Calculated properties

Within harmonic transition-state theory on optB88-vdW//rev-vdW-DF2, the reaction MoCp(CO)(NO)* → MoCp(CO)* + NO* on Mo(321) (remark: the same calculation in rev-vdW-DF2 missed its lab check on barriers) is found to have a log10 of the forward rate constant in s⁻¹ at 200 °C of 8.2, a log10 of the forward rate constant in s⁻¹ at 300 °C of 9.0, a log10 of the forward rate constant in s⁻¹ at 400 °C of 9.6 and a base-10 logarithm of the per-site reverse rate constant in s⁻¹ at 300 °C and unit coverages of 6.1.
Within harmonic transition-state theory on optB88-vdW//rev-vdW-DF2, the reaction Hf(HCl)Cp(NH)Cl* → HfCp(NH)Cl* + HCl* on Hf/N-terminated HfN(100) (remark: the same calculation in rev-vdW-DF2 missed its lab check on barriers; only an estimate, as no saddle converged; a reactant or product has no intact minimum) is found to have a log10 of the forward rate constant in s⁻¹ at 200 °C of 10.7, a log10 of the forward rate constant in s⁻¹ at 300 °C of 11.0 and a log10 of the forward rate constant in s⁻¹ at 400 °C of 11.2.
CH2CCHCCH(ads) → CHCCHCCH(ads) + H(ads) on the Ir(100) surface was studied in harmonic transition-state theory on rev-vdW-DF2 (remark: this method missed its lab check on barriers), where its log10 of the forward rate constant in s⁻¹ at 200 °C equals 7.7, its log10 of the forward rate constant in s⁻¹ at 300 °C equals 8.6, its log10 of the forward rate constant in s⁻¹ at 400 °C equals 9.3, its base-10 logarithm of the per-site reverse rate constant in s⁻¹ at 300 °C and unit coverages equals 7.1 and its log10 of the reactive uptake coefficient per gas-surface collision at T = 300 °C equals 0.0.
Within harmonic transition-state theory on r2SCAN+rVV10//rev-vdW-DF2, scission of a ring bond in cyclo[CCCCHCHCH]*, yielding CCHCHCHCC*, on Rh(100) (remark: the same calculation in rev-vdW-DF2 missed its lab check on barriers) is found to have a log10 of the forward rate constant in s⁻¹ at 200 °C of 6.0, a log10 of the forward rate constant in s⁻¹ at 300 °C of 7.3, a log10 of the forward rate constant in s⁻¹ at 400 °C of 8.2 and a log10 of the reverse rate constant in s⁻¹ at 300 °C of -7.5.
Within harmonic transition-state theory on rev-vdW-DF2, the reaction ZrCp2Cl2* + SiI3* → ZrCp2Cl* + SiClI3* on Si-terminated ZrSi2(021) (axes c < a < b) (remark: this method missed its lab check on barriers; close to its periodic image, so may depend on the cell's size; only an estimate, as no saddle converged) is found to have a common logarithm of the rate constant of the forward reaction in s⁻¹ per site, at 200 °C and unit coverages of 0.9, a common logarithm of the rate constant of the forward reaction in s⁻¹ per site, at 300 °C and unit coverages of 3.2, a common logarithm of the rate constant of the forward reaction in s⁻¹ per site, at 400 °C and unit coverages of 4.9 and a base-10 logarithm of the per-site reverse rate constant in s⁻¹ at 300 °C and unit coverages of 13.1.
the decomposition of surface-bound HCOOH to surface-bound CHOH and O on Ru(10-15) with 8.9 coadsorbed CO per nm² (supercell area of 1.35 nm²) was studied in harmonic transition-state theory on RPBE//rev-vdW-DF2 (remark: the layer rearranges into a higher form than its reference, and a lower one may exist; the barrier may be too high, as the path starts above the reactants' lowest state; the search may have missed a lower arrangement of the layer; the reactant is unbound in this method, so this means little), where its log10 of the forward rate constant in s⁻¹ at 200 °C equals -5.9, its log10 of the forward rate constant in s⁻¹ at 300 °C equals -2.7 and its log10 of the forward rate constant in s⁻¹ at 400 °C equals -0.5.
Within harmonic transition-state theory on RPBE//rev-vdW-DF2, the reaction CH2C(C)O* → CHC(C)O* + H* on Al/Ru-terminated RuAl(110) is found to have a log10 of the forward rate constant in s⁻¹ at 200 °C of -0.4, a log10 of the forward rate constant in s⁻¹ at 300 °C of 2.0, a log10 of the forward rate constant in s⁻¹ at 400 °C of 3.6 and a base-10 logarithm of the per-site reverse rate constant in s⁻¹ at 300 °C and unit coverages of 2.5.
adsorbed SiHCH3 splitting into adsorbed CH3 and SiH on tetragonal MoSi2(110) with Mo/Si termination was studied in harmonic transition-state theory on rev-vdW-DF2 (remark: this method missed its lab check on barriers), where its log10 of the forward rate constant in s⁻¹ at 200 °C equals 1.8, its log10 of the forward rate constant in s⁻¹ at 300 °C equals 3.7, its log10 of the forward rate constant in s⁻¹ at 400 °C equals 5.1 and its base-10 logarithm of the per-site reverse rate constant in s⁻¹ at 300 °C and unit coverages equals 9.2.